[optB88-vdW//rev-vdW-DF2] surface reaction MoOI2_ads → MoOI_ads + I_ads on single-crystal Mo(321) (remark: this method puts whole depositions too far uphill; a bond is so stretched that an adsorbate may be little more than its pieces): energy of reaction with all species adsorbed separately = -0.30 eV
[RPBE//rev-vdW-DF2] reaction Ir(C2H4)2(Cp)* + O* → Ir(C2H4)2* + cyclo[CH(O)CHCHCHCH]* on Ir(111) (remark: this method puts whole depositions too far uphill): energy of reaction with all species adsorbed separately = -1.40 eV
[rev-vdW-DF2] reaction N2H4* + O* → NH2NH* + OH* on the Ru(10-11) surface (remark: not checked against measurements): energy of reaction with all species adsorbed separately = -0.29 eV
[ωB97M-V//r²SCAN+rVV10] AlN(0001) with a mixed 3:1 NH2:NH3 termination, one group on every top Al atom, reaction Hacac → C5H7O2* + H* (Hacac = acetylacetone (enol)), 1.00 nm² cell (remark: not checked against measurements; the polar slab has an unscreened field): reaction energy to the adsorbed products, relative to the separated reactants = -0.56 eV
[rev-vdW-DF2//r²SCAN+rVV10] Si(100) (2×1) reconstructed surface with every dimer atom capped by one H, reaction HfI4 → HfI3* + I* (opening one of the surface's Si-Si bonds), 1.18 nm² cell (remark: not checked against measurements): reaction energy to the adsorbed products, relative to the separated reactants = 1.60 eV
[HSE06-D3(BJ)//r²SCAN+rVV10] amorphous Si3N4 with 4.3 NH2 and 4.3 NH per nm², reaction Ta(NtBu)(NMe2)3 → TaC10H27N4* (in which the surface's N-Si bond parts; Ta(NtBu)(NMe2)3 = (tert-butylimido)tris(dimethylamido)tantalum), 1.16 nm² cell (remark: not checked against measurements; its edge-sharing tetrahedra may be unusually reactive; one patch of a glass that a learned potential made; other bonds change too; the slab has a lower form): reaction energy to the adsorbed products, relative to the separated reactants = -1.68 eV
[optB88-vdW//rev-vdW-DF2] reaction TiCpCl3* → Ti(cyclo[CCHCHCHCH])Cl3* + H* on Al-terminated γ-TiAl(110) (remark: this method puts whole depositions too far uphill): energy of reaction with all species adsorbed separately = -0.73 eV
[optB88-vdW//rev-vdW-DF2] Rh(CO)4(ads) → Rh(CO)3(ads) + CO(ads) on Rh(111) (remark: this method puts whole depositions too far uphill; a ligand is bound by another atom than usual): energy of reaction with all species adsorbed separately = -0.52 eV
[RPBE//rev-vdW-DF2] reaction Mo(N(CH3)2)2(NH3)* → Mo(N(CH3)2)2* + NH3* on Mo/N-terminated β-Mo2N(001) (remark: this method puts whole depositions too far uphill; the program warned about an electronic state): energy of reaction with all species adsorbed separately = -0.12 eV
[rev-vdW-DF2] elementary step CH3C(CH)OH* + * → CH3C(CH)O* + H* on NiSi2(111) with Si termination (remark: not checked against measurements): energy of reaction with all species adsorbed separately = -0.67 eV
[r²SCAN+rVV10//rev-vdW-DF2] splitting of surface-bound SiH2N(CH3)2 into surface-bound SiHN(CH3)2 and one hydrogen adatom on the nickel/silicon-terminated (010) face of NiSi (b the shortest axis, c the longest) (remark: not checked against measurements): energy of reaction with all species adsorbed separately = -0.53 eV
[rev-vdW-DF2//r²SCAN+rVV10] amorphous SiO2 with 4.1 OH per nm², reaction O-H* + Hf(NMe2)4 → O-Hf(NMe2)3* + HNMe2 (Hf(NMe2)4 = tetrakis(dimethylamido)hafnium) at a full inhibitor layer of (3-aminopropyl)triethoxysilane (bound by APTES + H* → SiC7H18NO2* + C2H6O; 1.4 per nm²), less one molecule per cell,, 1.45 nm² cell (remark: not checked against measurements; one patch of a glass that a learned potential made; the slab has a lower form): reaction energy to the adsorbed products, relative to the separated reactants = -1.96 eV, ΔE_rxn (separated reactants → separated products) = -1.65 eV
[r²SCAN+rVV10//rev-vdW-DF2] Nb(CO)2* dissociation to Nb(CO)* + CO* on NbSi2(10-12)-Si (remark: this method puts whole depositions too far uphill; the surface itself rearranges): energy of reaction with all species adsorbed separately = -0.19 eV
[rev-vdW-DF2] the reaction W(C2H5)Cl4* → WCl4* + C2H5* on W(110) (remark: this method puts whole depositions too far uphill): energy of reaction with all species adsorbed separately = -0.64 eV
[RPBE//rev-vdW-DF2] SiBr2Cl2* → SiBr2Cl* + Cl* on the Si-terminated C54-TiSi2(111) surface (remark: not checked against measurements): energy of reaction with all species adsorbed separately = -0.36 eV
[ωB97M-V//r²SCAN+rVV10] amorphous Ta2O5 with 4.7 OH per nm², reaction EtOH → OEt* + H* (by O-H scission; EtOH = ethanol), 1.27 nm² cell (remark: not checked against measurements; one patch of a glass that a learned potential made; the slab has a lower form): reaction energy to the adsorbed products, relative to the separated reactants = -1.05 eV
[optB88-vdW//rev-vdW-DF2] dissociation of CCCCC* into CCCC* and C* on Si-terminated RhSi(011) (MnP structure, lattice parameters b < a < c) (remark: not checked against measurements): energy of reaction with all species adsorbed separately = 0.79 eV
[rev-vdW-DF2] the reaction SiCl* → Cl* + Si* on Ru/Si-terminated CsCl-type RuSi(110) (remark: not checked against measurements): energy of reaction with all species adsorbed separately = 0.71 eV
[rev-vdW-DF2//r²SCAN+rVV10] native-oxide model for ruthenium consisting of a disordered RuO2 layer on Ru(0001) with 3.8 OH per square nanometre, reaction TiCl4 → TiCl3* + Cl*, 1.57 nm² cell (remark: not checked against measurements; a structure isn't fully relaxed; its electronic state is in doubt; one patch of a glass that a learned potential made; the reference surface relaxed to a lower form): ΔE_rxn (separated reactants → adsorbed products, surface annealed) = -1.36 eV
[rev-vdW-DF2] reaction SiC* → C* + Si* on Si-terminated CoSi2(111) (remark: not checked against measurements; the surface itself rearranges): energy of reaction with all species adsorbed separately = 0.48 eV
[rev-vdW-DF2//r²SCAN+rVV10] otherwise H-covered Al0.25Ga0.75N(0001), reaction Mg(C5H5)2(g) + NH2* → NH(MgC5H5)* + C5H6(g) (exchange with a surface group; the two bonds swap partners) at a surface Ga atom, H on three top atoms in four, a neighbouring Ga bears H, 1.04 nm² cell (remark: not checked against measurements; one random arrangement of the alloy; the surface rearranged as it relaxed): ΔE_rxn from the separated reactants to the separated products = 0.13 eV, E(adsorbed products) − E(separated reactants), before desorption = -0.33 eV, desorption energy of the gaseous product = 0.45 eV
[RPBE//r²SCAN+rVV10] fluorinated (-111) surface of monoclinic HfO2 with 18.3 F atoms per nm², ligand transfer F* + AlCl(CH3)2 → CH3* + AlFCl(CH3), which hands CH3 to a top Hf atom (originally bonded to 5 F and 3 O; already with 1 CH3 in place of as many F), 1.31 nm² cell (remark: not checked against measurements; a surface atom is also pulled from its site; the product has a lower form; the starting surface has a lower form; the surface is metastable, as it has a lower form): ΔE_rxn (separated reactants → separated products) = -0.24 eV, product desorption energy = 0.77 eV
[RPBE//rev-vdW-DF2] decomposition of chemisorbed or physisorbed Ti(CH3)Cl to surface-bound Ti(CH3) and Cl on N/Ti-terminated TiN(100) (remark: this method puts whole depositions too far uphill): energy of reaction with all species adsorbed separately = 1.46 eV
[PBE0-D3(BJ) on r²SCAN+rVV10 geometries] amorphous SiOₓ with x = 1.5 (modelled as Si44O66), reaction Si-Si + NH3 → Si-NH2 + H-Si of one molecule with one Si-Si bond, at one 2.42 Å bond picked for a low transition state, with the attacked Si bonded to 2 O and 2 Si, and the leaving Si to 2 O and 2 Si at angles of 102°, 111° and 117° to the bond (remark: the same calculation in r2SCAN+rVV10 missed its lab check on reaction energies; the glass is a bond-switching model): reaction energy relative to the gas-phase molecule and the pristine glass (negative = exothermic) = -1.14 eV
[ωB97M-V//r²SCAN+rVV10] fluorinated β-Ga2O3(010), with 11.6 F per nm², ligand transfer F* + AlCl(CH3)2 → Cl* + AlF(CH3)2, which hands Cl to a top Ga atom (originally bonded to 3 F and 2 O; already with 1 Cl in place of as many F), 1.37 nm² cell (remark: not checked against measurements; other bonds change too; the ligand ends on another atom; the surface is metastable, as it has a lower form): ΔE_rxn (separated reactants → separated products) = -0.59 eV, product desorption energy = 1.41 eV
[r²SCAN+rVV10//rev-vdW-DF2] the reaction C6H6* → cyclo[CCHCHCHCHCH]* + H* on Si-terminated tetragonal MoSi2(112) precovered with 16.9 Si per nm², 1.24 nm² cell (remark: not checked against measurements; the surface itself rearranges; the layer rearranges into a lower form than its reference; the layer has a lower arrangement that the search missed): energy of reaction with all species adsorbed separately = -0.78 eV
[rev-vdW-DF2//r²SCAN+rVV10] hydroxylated wurtzite ZnO(0001), with 5.6 bridging OH per nm², reaction O-ZnEt* + O → O-Zn(CH2CH2)* + OH (hydrogen abstraction by a radical; following O-H* + ZnEt2 → O-ZnEt* + C2H6; the grafted Zn is bonded to one O and one OH of the surface), 1.08 nm² cell (remark: not checked against measurements; charge probably enters the slab's conduction band, so it's sensitive to the k-mesh and method; the polar slab has an unscreened field): ΔE_rxn from the separated reactants to the separated products = -0.95 eV, reaction energy ΔE, separated reactants → separated products, at the most favorable site found = -1.10 eV
[optB88-vdW//rev-vdW-DF2] the reaction Al(CH3)ClI* → AlClI* + CH3* on Al-terminated Al3Ti(110) (remark: this method puts whole depositions too far uphill): energy of reaction with all species adsorbed separately = 0.31 eV
[r²SCAN+rVV10//rev-vdW-DF2] elementary step WOI4* + * → WI4* + O* on tetragonal WSi2(112) with Si termination (remark: this method puts whole depositions too far uphill; the surface itself rearranges): energy of reaction with all species adsorbed separately = -0.16 eV
[r²SCAN+rVV10//rev-vdW-DF2] elementary step CHNH2* + * → CNH2* + H* on Mo3Si(110) with Si termination (remark: not checked against measurements): energy of reaction with all species adsorbed separately = 0.61 eV
[PBE0-D3(BJ) on r²SCAN+rVV10 geometries] non-crystalline SiCN hydrogenated to 39 at.% H (cell formula Si36N22C28H54), reaction Si-H + H2O → Si-OH + H2 of one molecule with one Si-H bond, at one 1.49 Å bond picked for a low transition state, with the attacked Si bonded to 1 H, 2 N and 1 C, and the leaving H to 1 Si (remark: the same calculation in r2SCAN+rVV10 missed its lab check on reaction energies; the glass is a bond-switching model): net reaction energy (zero at infinitely separated molecule and glass, byproduct evolved as free gas, exothermic negative) = -1.00 eV
[rev-vdW-DF2//r²SCAN+rVV10] otherwise clean Si(001)-(2×1) surface, reaction Cl* + H* → HCl(g) (recombinative desorption) at the two atoms of one dimer (Si-Cl and C-H), 2.36 nm² cell (remark: not checked against measurements): reaction energy including product desorption = 2.90 eV, reaction energy to the adsorbed products, before desorption = 2.66 eV, desorption energy of the gaseous product = 0.24 eV